Within ωB97X-D3(BJ), the transition state of the gas-phase ligand exchange Ni(CH2CHCH2)Cp + SiH(CH3)3 → NiHCp + Si(CH2CHCH2)(CH3)3 (on the triplet surface) is found to have a distance between the Si and C atoms of the bond being made of 2.12 Å and a Mayer bond order of the developing silicon–carbon bond of 0.66. Within harmonic transition-state theory on optB88-vdW//rev-vdW-DF2, MoCl$_5$* → MoCl$_4$* + Cl* on Mo(110) precovered with 5.3 CO/nm² (slab cell with a surface area of 1.12 nm²) (remark: the same calculation in rev-vdW-DF2 missed its lab check on clean surfaces' barriers; any barrier to entering the layer is left out; may be too fast, as any rise to the separated fragments isn't counted) is found to have a log10 γ (reaction probability per gas-phase collision with the surface, no blocking by the layer, 300 °C) of 0.0. Within HISS, the oxygen vacancy with 2 neighboring O replaced by 2 N near the interface between amorphous SiO$_2$ and amorphous InGaZnO$_4$ (model 2) (distance from interface 2 into the amorphous InGaZnO$_4$: 0.5 Å) (remark: one site in one model; a metastable level in HSE06; involves a charge at which two N have bonded as N2 or its anion; the defect moves or rebonds away from this site; a nearby site is lower; a lower state of another sort isn't counted; includes a wider rearrangement of the stack; an unsure charge correction; the same calculation in HSE06 missed its lab check) is found to have a thermodynamic charge-state transition energy (+5/+4) measured from the valence band top of amorphous InGaZnO$_4$ of 2.08 eV. Within PBEsol on rescaled r2SCAN geometries, a free-standing 1.17 nm thick (01-11) film of tantalum heminitride (Ta$_2$N) (space group P$\bar{3}$m1) (15-atomic-layer slab, both surfaces Ta-terminated, unrelaxed spacing of 0.18 Å to the subsurface N layer, T = 300 K, transport along [2$\bar{1}$$\bar{1}$0]) (remark: not checked against measurements) is found to have a ballistic Landauer conductance per unit width at μ − E$_F$ = -0.2 eV of 7.30 G₀/nm, a ballistic Landauer conductance per unit width at μ − E$_F$ = -0.1 eV of 8.46 G₀/nm, a ballistic Landauer conductance per unit width at μ − E$_F$ = +0.1 eV of 9.33 G₀/nm and a ballistic Landauer conductance per unit width at μ − E$_F$ = +0.2 eV of 10.6 G₀/nm. An ordered monolayer of the amine C8H19N (R-NH2 → RNH2*, R = octyl) on bare CoSi2(111), ending in a Si-Co-Si trilayer (molecular coverage 4.1 nm⁻², 2 per periodic cell) was studied in rev-vdW-DF2 (remark: not every molecule is bonded to the surface), where its n(gauche) for the tail bonds equals 0 per cell, its average number of molecule–surface bonds equals 0.5 per molecule and its bond length between the molecule's anchoring N atom and the substrate Si equals 1.95 Å. Within RPBE on r2SCAN geometries, amorphous Cu$_{50}$Ta$_{50}$ with one added Ga atom (inserted into the largest voids, then relaxed, average over sites) (remark: not checked against measurements; a learned potential made the glass) is found to have an E$_{sol}$ (ref. bulk Ga) of 0.00 eV and a solution energy at the transition state of the lowest-barrier hop (bulk Ga reference) of 0.79 eV. A Zn atom (with a share of the trapped electrons; neighbours O at 1.92, 2.01 and 2.01 Å; nearest metal In at 2.52 Å; 1.91 Å from the defect) at an O vacancy with one H 3.5 Å away (charge -1; as H on metal; the missing O was bonded to 1 In and 3 Zn; the metals nearest to the vacant site are In at 1.6 Å, Zn at 1.9 Å, Zn at 2.6 Å, Zn at 2.6 Å and Zn at 3.0 Å) in amorphous oxide of In and Zn in the atomic ratio 1:5 was studied in DFT (r2SCAN) (remark: such values missed their lab check; a learned potential made the glass; metals trap two of the electrons, and in HSE06 such forms are almost never as stable as charge +1; includes a lasting rearrangement of the glass; the sign means little, as η is near 1), where its ⁶⁷Zn quadrupole coupling C_Q (eQV_zz/h) equals -12.9 MHz and its η (EFG) equals 1. An N atom (in C4H10N; bonded to 2 C, and to Ti of the surface) of the adsorbed product of the step SiH2(NEt2)2 → SiH2(NEt2)* + NEt2* on bare TiN(100) surface (surface coverage 0.86 nm⁻²) was studied in r2SCAN on r2SCAN+rVV10 geometries (remark: the program warned about the relaxation's electronic state; the product may have lower forms; the hole is probably overscreened in this small cell), where its Bader charge of N with the core hole (hole charge included) equals -1.19 e and its adsorbate Bader electron gain in the core-hole state (overstates charge transfer) equals 0.53. A vacancy of O in θ-Al2O3 (space group C2/m) (on the O site with 3 Al neighbours at a mean 1.83 Å, net spin 0 μB at charge +2 and 1 μB at charge +1) was studied in hybrid DFT (HSE06) (remark: one charge is never the lowest (negative U); such energies were too low in their lab check), where its E$_{em}$^vert (e⁻ capture, initial q = +2) equals 0.74 eV, its E$_{abs}$ for electron photoemission to the conduction band from q = +1 (vertical) equals 5.46 eV, its vertical emission energy for radiative hole capture at charge state +1 equals 1.12 eV and its vertical optical transition energy for hole ionization at q = +2 equals 5.84 eV. Within rev-vdW-DF2, SiH$_3$ on silicon-terminated tetragonal WSi$_2$(112) with a pre-existing CH$_3$ coverage of 4.8 per nm² (slab cell with a surface area of 1.24 nm²) is found to have a d(Si_ads–W_surf), shortest of 2.65 Å, a shortest silicon-silicon bond from adsorbate to surface of 2.73 Å and a r$_{max}$(Si–H), adsorbate-internal bonds of 1.51 Å. a single W adatom on Ru(0001) with 0.25 ML Pb substituted into the top layer was studied in DFT-PBEsol (remark: a lower site may have been missed; the adatom is metastable, as it's lower once it enters or rearranges the surface; the added element's arrangement is assumed), where its adatom–Ru bond length (shortest) at the most stable site equals 2.34 Å, its adsorption height at the most stable site, measured from the clean surface's topmost atom equals 0.74 Å, its q$_{Bader}$ at the most stable adsorption site equals 0.37 e and its adatom local spin magnetic moment, magnitude, by Hirshfeld analysis at the energetically most favorable site equals 0.00 μ_B. Within binary-encounter-Bethe (BEB) theory on Hartree-Fock orbitals with an ωB97M-V threshold, gaseous W(NH2)3 (name: triamidotungsten) (remark: not checked against measurements) is found to have a total electron impact ionisation cross-section at 8 eV of 0.139 Å², a total electron impact ionisation cross-section at 10 eV of 0.682 Å² and a total electron impact ionisation cross-section at 12 eV of 1.70 Å².